{"formula": "Sn3AgPd4Ba2", "sg": "P-4m2", "xc": "DFT-r2SCAN", "mean Bader charge (Ba) [e]": 1.30, "mean Bader charge (Pd) [e]": -0.75, "mean Bader charge (Ag) [e]": -0.16, "mean Bader charge (Sn) [e]": 0.18}
{"formula": "MnSrSeO6", "sg": "P312", "xc": "r2SCAN+U shifted to the HSE06 gap", "onset of direct absorption at 1 per μm [eV]": 4.20, "computed onset above band gap [eV]": 0.13, "onset of direct absorption at 10 per μm [eV]": 4.38, "direct absorption at 589 nm [per μm]": 0.00, "efficiency of an ideal solar cell 0.5 μm thick by direct absorption [%]": 0.0}
{"formula": "YPoBr", "sg": "Pmmn", "xc": "r2SCAN+rVV10 shifted to the HSE06 gap", "computed onset above band gap [eV]": 0.93, "onset of direct absorption at 10 per μm [eV]": 2.64, "direct absorption at 589 nm [per μm]": 0.047, "efficiency of an ideal solar cell 0.5 μm thick by direct absorption [%]": 8.6}
{"formula": "SnIn3Ag", "sg": "Fmmm", "xc": "DFT-r2SCAN", "electrons per atom (filled shells, Sn 5s)": 1.6, "band centre from the Fermi level (filled shells, Sn 5s) [eV]": -6.52, "electrons per atom (filled shells, Sn 5p)": 2.3, "band centre from the Fermi level (filled shells, Sn 5p) [eV]": -3.22}
{"formula": "TbPt2Sn", "sg": "P63/mmc", "xc": "DFT-r2SCAN", "states at the Fermi level per eV per atom of its element (Tb 5d)": 0.50, "states at the Fermi level per eV per atom of its element (Pt 5d)": 0.20, "states at the Fermi level per eV per atom of its element (Sn 5s)": 0.034, "states at the Fermi level per eV per atom of its element (Sn 5p)": 0.55}
{"formula": "FrBO2", "sg": "R-3c", "xc": "DFT-r2SCAN", "mean Bader basin volume (Fr) [Å³]": 39.7, "mean Bader basin volume (B) [Å³]": 1.9, "mean Bader basin volume (O) [Å³]": 18.9}
{"formula": "ZrPO4F", "sg": "C2/c", "xc": "DFT-r2SCAN", "electrons per atom (filled shells, F 2p)": 5.5, "band centre from the valence band top (filled shells, F 2p) [eV]": -4.19}
{"formula": "Ti2CeO5", "sg": "P-1", "xc": "r2SCAN+U", "electron mass (along a) [m_e]": 1.8, "electron mass (along b) [m_e]": 6.9}
{"formula": "InPtSc", "sg": "P-62m", "xc": "DFT-r2SCAN", "field gradient Vzz (Sc) [×10²¹ V/m²]": 1.69, "field gradient's asymmetry (Sc)": 0.21, "quadrupole coupling size (Sc) [MHz]": 9.00, "highest NQR line (Sc) [MHz]": 1.92, "field gradient Vzz (In) [×10²¹ V/m²]": 7.86, "field gradient's asymmetry (In)": 0.32}
{"formula": "Cu2CaF6", "sg": "I4/mmm", "xc": "DFT-HSE06", "sizes of the largest moments within atomic spheres (Cu) [μB]": 0.79}
{"formula": "Zn2NaK3F9", "sg": "P-3m1", "xc": "DFT-r2SCAN", "nearest neighbours (Zn–F) [Å]": 1.93, "nearest neighbours (Na–F) [Å]": 2.19, "nearest neighbours (K–F) [Å]": 2.83}
{"formula": "GaKP2O7", "sg": "P21/c", "xc": "DFT-r2SCAN", "electrons per atom (filled shells, P 3p)": 1.1, "band centre from the valence band top (filled shells, P 3p) [eV]": -5.27, "electrons per atom (filled shells, O 2p)": 5.0, "band centre from the valence band top (filled shells, O 2p) [eV]": -2.80}
{"formula": "PtCuLiO4", "sg": "Imma", "xc": "r2SCAN+U", "plasma frequency [eV]": 1.78, "rms Fermi velocity [×10⁵ m/s]": 1.79, "resistivity times mean free path [×10⁻¹⁶ Ω m²]": 30.3, "lowest plasma frequency [eV]": 1.11, "highest plasma frequency [eV]": 2.41, "resistivity times mean free path along best axis [×10⁻¹⁶ Ω m²]": 16.7}
{"formula": "YbRbS2", "sg": "R-3m", "xc": "r2SCAN+rVV10", "band centre from the Fermi level (filled shells, S 3p) [eV]": -1.68}
{"formula": "Y9C4OI8", "sg": "Pmmn", "xc": "r2SCAN+rVV10", "mean Bader basin volume (Y) [Å³]": 15.2, "mean Bader basin volume (C) [Å³]": 22.3, "mean Bader basin volume (O) [Å³]": 12.8, "mean Bader basin volume (I) [Å³]": 44.9}
{"formula": "ScNaCl4", "sg": "Pbcn", "xc": "r2SCAN+rVV10", "shear modulus [GPa]": 11.3, "Young's modulus [GPa]": 29.3, "Poisson ratio": 0.30, "density [g/cm³]": 2.35, "hydrostatic bulk modulus [GPa]": 23.0, "universal anisotropy index": 0.41}